First-principles data

| formula | system | theory | remark | shortest nonbonded distance from H of the adsorbed species to Hf of the substrate surface [Å] |
|---|---|---|---|---|
| SiMe4 adsorbed on amorphous HfO2 with 6.7 OH per nm² | molecular adsorbate, areal density 0.84 nm⁻² | r2SCAN+rVV10 | one small patch, and a learned potential made the glass | 3.11 |